DFT results

With HSE06@PBE, we obtain for the (11-20) face of magnesium silicon nitride (MgSiN2) [P3m1] (6.2 Å thick film) an ionization potential of 5.9 eV.
With DFT (PBEsol), we obtain for the manganese aluminum boride MAB phase(100) surface (8.6 Å thick film) an electronic density of states near the Fermi level (within about 0.2 eV) of 0.645 states/eV per atom, a spin polarization around the Fermi energy of 11.82 % and a largest atomic spin magnetic moment of 2.445 μB.
In experiments on Pd (Fm-3m), the work function is 4.99 eV (Richardson value, thermionic emission). Calculations on the (001) face of palladium (Pd) (9.8 Å thick film) with DFT (r2SCAN) yield an electron work function of 5.1 eV.
With DFT-LDA, we obtain for lanthanum tantalate (LaTaO4) [P2/c] an average distance d_avg from La to the 8 nearest atoms of 2.468 Å.
With DFT (PBE), we obtain for a neutral Ge vacancy (V_Ge) in GeSi2N4 [P21/m] (calculated in a cell of 28 atoms) a net spin magnetisation per cell of 4 μB.
With DFT (r2SCAN), we obtain for the (100) surface of Te [Cmmm] (9.0 Å film) (remark: doubtful) an electronic density of states near the Fermi level (within about 0.2 eV) of 0.642 states/eV per atom.
Calculations on the B27 titanium monosilicide(001) surface (9.9 Å thick film) with DFT (PBEsol) yield an E_surf of 2.7 J m⁻².
With DFT (PBE), we obtain for a slab cut parallel to the (111) plane of AuBi2 (slab thickness of about 8 Å) an a of 5.007 Å, an avg. NN distance rNN of 3.037 Å and a geometric thickness (center to center of the outermost atoms) of 6.000 Å.
When WP (Pnma) is measured, the density is 12.4 g/cm³. With DFT (PBEsol), we obtain for tungsten phosphide (WP) [I41md] an a of 3.211 Å, a unit-cell parameter c of 11.10 Å, a crystallographic density Dx of 12.46 g/cc, an avg. NN distance rNN of 2.448 Å and a smallest interatomic separation of 2.448 Å.
Calculations on ordered In0.5Al0.5P [Cm] with DFT (PBE) yield a VRH shear modulus G of 38.40 GPa, an E_VRH of 97.53 GPa, a ν (Hill average) of 0.270, a HV (empirical estimate) of 5.798 GPa, a polycrystalline longitudinal elastic wave velocity vl of 5.809 km s⁻¹ and a transverse sound velocity vt of the polycrystalline aggregate of 3.261 km s⁻¹.
Calculations on InGaAlAs3 [Pm] with revPBE+D3(BJ) (remark: doubtful: it includes the strain energy of another functional's geometry) yield a formation enthalpy of -0.3 eV/atom.
With SevenNet-l3i5+D3(BJ) (machine-learned potential), we obtain for Al7SnSe6S2 [Cm] (well-separated dopants) an energy of the pair relative to the two isolated defects of 0.166 eV.